Computed values

LAK on r²SCAN+rVV10 geometries run on fluorine-doped 2H-WSe2 (P63/mmc) at a doping level of 6.7×10²⁰ atoms/cm³ (2.08% Se-site substitution), layered bulk, q = 0 dopants in a periodic supercell, cell fixed at the host r2SCAN+rVV10 lattice, dopant site m, spin-orbit coupling not included (remark: not checked against measurements; another form is close in energy, and other methods may prefer it) finished: calculated mean in-gap impurity-band position ⟨EIB⟩ − E_VBM (majority spin) = 0.21 eV, calculated E_min − E_VBM for the majority-spin impurity band in the gap = 0.16 eV, calculated top of the majority-spin in-gap impurity band relative to the VBM = 0.23 eV, occupancy of the majority-spin in-gap impurity band = 100 %, F site-projected character of the majority-spin impurity band (IB) within the bandgap = 6 %, degree of localisation of the majority-spin in-gap impurity band on the atoms neighbouring F = 60 %
LAK on r²SCAN geometries run on Tl-substituted 4H-SiC (P63mc, 2.78% of Si atoms replaced, dopant density 1.3×10²¹ cm⁻³), ordered array of neutral impurities on hexagonal (h) sites, 4 nearest-neighbor C, pure host's r2SCAN lattice, local symmetry 3m, spin-orbit coupling neglected (remark: not checked against measurements; another form is close in energy, and other methods may prefer it; the valence band edge is ill-defined) finished: calculated mean in-gap impurity-band position ⟨EIB⟩ − E_VBM (majority spin) = 0.09 eV, calculated E_min − E_VBM for the majority-spin impurity band in the gap = -0.06 eV, calculated top of the majority-spin in-gap impurity band relative to the VBM = 0.27 eV, occupancy of the majority-spin in-gap impurity band = 100 %, Tl site-projected character of the majority-spin impurity band (IB) within the bandgap = 14 %, degree of localisation of the majority-spin in-gap impurity band on the atoms neighbouring Tl = 33 %
TASK on r²SCAN geometries run on 4H-SiC (space group P6₃mc) with 0.781% of the Si atoms replaced by Bi (3.8×10²⁰ cm⁻³), uncharged dopants in a regular array, each on a quasi-cubic site next to 4 carbon atoms, r2SCAN lattice as before doping, 3m symmetry at the dopant, SOC ignored (remark: not checked against measurements; another form is close in energy, and other methods may prefer it) finished: calculated mean in-gap impurity-band position ⟨EIB⟩ − E_VBM (majority spin) = 2.62 eV, calculated E_min − E_VBM for the majority-spin impurity band in the gap = 2.38 eV, calculated top of the majority-spin in-gap impurity band relative to the VBM = 2.74 eV, occupancy of the majority-spin in-gap impurity band = 91 %, Bi site-projected character of the majority-spin impurity band (IB) within the bandgap = 31 %, degree of localisation of the majority-spin in-gap impurity band on the atoms neighbouring Bi = 40 %
HSE06 on r²SCAN geometries run on InAlP2 (space group P-4m2) in which Sn replaces 6.25% of the Al atoms (6.8×10²⁰ cm⁻³), ordered alloy, periodic dopants in charge state q = 0, undoped lattice parameters from r2SCAN, w/o SOC (remark: not checked against measurements) finished: calculated mean in-gap impurity-band position ⟨EIB⟩ − E_VBM (majority spin) = 1.95 eV, calculated E_min − E_VBM for the majority-spin impurity band in the gap = 1.78 eV, calculated top of the majority-spin in-gap impurity band relative to the VBM = 2.07 eV, occupancy of the majority-spin in-gap impurity band = 100 %, Sn site-projected character of the majority-spin impurity band (IB) within the bandgap = 31 %, degree of localisation of the majority-spin in-gap impurity band on the atoms neighbouring Sn = 45 %